1. α-cristobalite SiO2(101) with 4.9 single silanols per nm², Zr atom (in C6H17N3Zr; bonded to 3 N and C, and to 2 O of the surface) of the adsorbed product of the step O-Zr(NMe2)3* + O → O-Zr(NMe2)2(NMeCH2)* + OH (earlier: Zr(NMe2)4 binds at O-H and loses NMe2 as HNMe2), coverage 0.61 per nm²: r2SCAN+rVV10 (remark: the product may have lower forms) shortest bond length Zr-N 2.04 Å, longest bond length Zr-N 2.23 Å, bond length Zr-C 2.55 Å, shortest bond length Zr-O (to the surface) 2.01 Å, longest bond length Zr-O (to the surface) 2.55 Å, height above the adsorbate-free surface's top heavy atom 1.3 Å